DFT results

r2SCAN run on orthorhombic NaBiSn₂S₄ (space group Fmm2) finished: C_abs/V of a small sphere in water (400–700 nm) = 9.3 μm²/μm³, C_abs/V of a small sphere in water (700–1350 nm) = 2.5 μm²/μm³
r2SCAN run on tetragonal NbV₃Cr₄ (space group P4/mmm) finished: interband ε_2 averaged over 800–2500 nm = 17
r2SCAN run on tetragonal FeAlSi (space group I4mm) finished: ⟨V_Bader⟩(Fe) = 14.8 Å³, ⟨V_Bader⟩(Al) = 5.3 Å³, ⟨V_Bader⟩(Si) = 16.0 Å³
r2SCAN run on tetragonal Cu₂NiSi (space group P4/mmm) finished: average net Bader charge per Cu atom = 0.00 e, average net Bader charge per Ni atom = -0.18 e, average net Bader charge per Si atom = 0.18 e
r2SCAN+rVV10 run on orthorhombic BaMgSnS₄ (space group Fdd2) finished: electron effective mass along c = 0.58 m0, a-axis electron effective mass = 0.89 m0, electron effective mass along the b axis = 0.90 m0
r2SCAN run on cubic LaCu₃Pd₄O₁₂ (space group Im-3) finished: site-projected magnetic moment of Cu = 0.55 μB, site-projected magnetic moment of Pd = 0.15 μB, site-projected magnetic moment of O = 0.08 μB
r2SCAN+U run on CoV3O8 (space group P1) finished: number of electrons in occupied 3d states per Co atom = 7.1, VBM-referenced center of mass of the occupied Co 3d partial DOS = -2.63 eV, number of electrons in occupied 3d states per V atom = 2.9, VBM-referenced center of mass of the occupied V 3d partial DOS = -4.25 eV, number of electrons in occupied 2p states per O atom = 4.8, VBM-referenced center of mass of the occupied O 2p partial DOS = -3.74 eV
r2SCAN run on cubic PtCuSi (space group F-43m) finished: reflectance at 450 nm = 58 %, reflectance at 550 nm = 78 %, reflectance at 633 nm = 90 %, reflectance at 650 nm = 91 %
r2SCAN run on monoclinic Ni₈Ge₂As (space group C2/m) finished: E_form = -0.2 eV/atom
r2SCAN run on SrAu2Zn9 (space group I41/amd) finished: Re(ε) at 633 nm = -13, imaginary relative permittivity (2nk) at 633 nm = 27
r2SCAN run on KLuP2S6 (space group P-1) finished: energy offset between the first and second valence bands = 0.11 eV
r2SCAN+U run on trigonal Ga₄V₂O₉ (space group P-3c1) finished: ΔE to next VB (same spin) = 0.00 eV
r2SCAN run on Na2Cr3NbSe8 (space group P2/m) finished: Nb quadrupolar coupling magnitude = 16.4 MHz, highest nuclear quadrupole resonance frequency of niobium = 2.55 MHz
r2SCAN run on Sc3Fe7Al2 (space group R-3m) (remark: metallic, and in good metals electrons carry most of the heat) finished: bulk/shear modulus ratio = 1.55, v_l = 6.18 km s⁻¹, sound velocity v_T (shear mode) = 3.64 km s⁻¹, mean sound speed = 4.04 km s⁻¹, Debye temperature (Θ_D) = 491 K, κ_ph,min = 1.3 W/m·K
r2SCAN run on monoclinic Sr₃Cu₂As₄ (space group C2/m) finished: g(E_F) = 0.038 per eV per atom
r2SCAN run on monoclinic Na₂ZrSeS₂ (space group C2/m) finished: ΔE_hull = 5 meV atom⁻¹, crystal binding energy relative to isolated atoms = 4.37 eV/atom, volumetric mass density = 3.50 g/cm³
r2SCAN+rVV10 run on rhombohedral In₄SnGeS₈ (space group R3m) finished: bulk modulus = 61 GPa
r2SCAN run on Gd6UO12 (space group R-3) finished: ΔE to next VB (same spin) = 0.01 eV
r2SCAN+rVV10 shifted to the HSE06 gap run on tetragonal Sr₄As₂O (space group I4/mmm) finished: refractive index perpendicular to the c axis at 589 nm = 3.10, refractive index n in the crystallographic c direction at λ = 589 nm = 2.83
r2SCAN+rVV10 run on orthorhombic Y₅Sb₄S (space group Immm) finished: closest Y–S contact distance = 2.92 Å, closest Y–Sb contact distance = 3.02 Å
r2SCAN run on Ca2IrPtN (space group P4/mmm) finished: imaginary part of the dielectric constant due to interband transitions at 3 eV = 6.7, imaginary part of the dielectric constant due to interband transitions at 5 eV = 4.2
r2SCAN+rVV10 run on triclinic C₅H₇N₅O₆ (space group P-1) finished: rigidity modulus = 10.9 GPa, E = 28.9 GPa, lateral contraction ratio ν = 0.32, volumetric mass density = 1.94 g/cm³, incompressibility K = 21.7 GPa, universal anisotropy factor A_U = 9.1
r2SCAN run on Ba2Cu2Al3 (space group C2/m) finished: plasma energy = 3.77 eV, root mean square (RMS) electron velocity on the Fermi surface = 5.30 ×10⁵ m/s, interconnect figure of merit ρλ = 19.8 ×10⁻¹⁶ Ω m², lowest plasma frequency ω_p = 3.42 eV, largest intraband plasma frequency = 4.30 eV, ρ × λ (best axis) = 17.2 ×10⁻¹⁶ Ω m²
r2SCAN run on orthorhombic AgAl₃ (space group Pmmn) finished: hyperbolic window width = 0.00 eV, interband ε_2 averaged over 800–2500 nm = 74